rhombohedral BiAlO3(11-20) grown on monoclinic Nb2O5(100) was studied in r2SCAN+rVV10 with HSE06 band edges, where its ΔEv (BiAlO3 relative to Nb2O5) equals 0.497 eV and its ΔEc (BiAlO3 relative to Nb2O5) equals 0.0697 eV.
Within r2SCAN+rVV10 with HSE06 band edges, orthorhombic ThSe2(100) grown on cubic Ge(100) is found to have a ΔEv (ThSe2 relative to Ge) of -1.28 eV and a ΔEc (ThSe2 relative to Ge) of -0.896 eV.
Within r2SCAN+rVV10 with HSE06 band edges, Fm-3m CaO(100) on Pbam Ca2SnO4(101) is found to have a ΔEv (CaO relative to Ca2SnO4) of 1.03 eV and a ΔEc (CaO relative to Ca2SnO4) of 1.87 eV.
rhombohedral LiCoO2(0001) grown on orthorhombic Si2CN4(100) was studied in r2SCAN+rVV10 with HSE06 band edges, where its ΔEv (LiCoO2 relative to Si2CN4) equals 1.66 eV and its ΔEc (LiCoO2 relative to Si2CN4) equals 0.149 eV.